Simulation summary

r2SCAN+rVV10 predicts that a 2D sheet of orthorhombic Mo1 S4 Ta1 [Pmmn] (1 monolayer) has a cleavage energy of 0.38 J/m².
r2SCAN+D3(BJ) gives a 2D sheet of rhombohedral Se2 Sn1 Zn1 [R3m] (thickness of 2 layers) a cleavage energy of 0.37 J/m².
PBE+D3(BJ) predicts that a sheet of Mo2SSe3 [P2/m] (1 layer) has a cleavage energy of 0.54 J/m².
PET-OMAD-S+D3(BJ) (machine-learned potential) gives a 2D sheet of rhombohedral Ge1 Se6 Sn2 [R-3] (thickness of 3 layers) a cleavage energy of 0.67 J/m².
LDA gives a 2D sheet of rhombohedral Cl3 Sc1 [R-3] (1 monolayer) a cleavage energy of 0.16 J/m².
PET-OMAD-S+D3(BJ) (machine-learned potential) gives a sheet of BiPTa2O4S4 [Cm] (2 layers) a cleavage energy of 0.59 J/m².
PBE+D3(BJ) gives a 2D sheet of monoclinic Mo1 S2 Se2 W1 [Cm] (1 monolayer) a cleavage energy of 0.55 J/m².
r2SCAN+D3(BJ) gives a 2D sheet of monoclinic Hf1 S1 Se1 [P2/m] (1 monolayer) a cleavage energy of 0.32 J/m².
rev-vdW-DF2 predicts that a 2D sheet of TlF-II (thickness of 3 layers) has a cleavage energy of 0.23 J/m².
PBE+D3(BJ) gives a sheet of BiNbC2 [R3m] (4 layers) a cleavage energy of 0.62 J/m².
optB88-vdW gives a sheet of WMoSe4 [Pmma] (2 layers) a cleavage energy of 0.43 J/m².
PBE+D3(BJ) predicts that a 2D sheet of rhombohedral Mo1 Se1 Te1 [R3m] (thickness of 2 layers) has a cleavage energy of 0.64 J/m².
PBE+D3(BJ) gives a 2D sheet of monoclinic ordered BiBr0.5I2.5 [Cm] (1 monolayer) a cleavage energy of 0.19 J/m².
LDA predicts that a 2D sheet of alpha-GaGeTe (thickness of 2 layers) has a cleavage energy of 0.20 J/m².
r2SCAN+rVV10 predicts that a 2D sheet of monoclinic S1 Sb4 Se3 Te2 [Cm] (1 monolayer) has a cleavage energy of 0.33 J/m².
PET-OMAD-S+D3(BJ) (machine-learned potential) gives a 2D sheet of monoclinic Ag1 I4 In1 [P2/m] (1 monolayer) a cleavage energy of 0.42 J/m².
optB88-vdW gives a 2D sheet of monoclinic Nb1 S4 W1 [Cm] (1 monolayer) a cleavage energy of 0.48 J/m².
PBE+D3(BJ) predicts that a 2D sheet of monoclinic Sb2 Sc2 Se1 Te5 [Cm] (1 monolayer) has a cleavage energy of 0.43 J/m².
PBE+D3(BJ) predicts that a 2D sheet of monoclinic Hf1 Se4 Ta1 [P2/m] (1 monolayer) has a cleavage energy of 0.54 J/m².
rVV10 predicts that a 2D sheet of monoclinic Mo1 S1 Te1 [Cm] (thickness of 2 layers) has a cleavage energy of 0.45 J/m².
r2SCAN+D3(BJ) predicts that a 2D sheet of monoclinic Bi1 Sb1 Se1 Te2 [P21/m] (thickness of 2 layers) has a cleavage energy of 0.31 J/m².
MACE-MPA-0+D3(BJ) (machine-learned potential) gives a sheet of Bi2Te3 [R-3m] (2 layers) a cleavage energy of 0.48 J/m².
PBE+D3(BJ) gives a 2D sheet of monoclinic Pt1 S4 Sn1 [P2/m] (1 monolayer) a cleavage energy of 0.42 J/m².
PET-OMAD-S+D3(BJ) (machine-learned potential) predicts that a 2D sheet of rhombohedral S3 Sb2 [R-3m] (1 monolayer) has a cleavage energy of 0.57 J/m².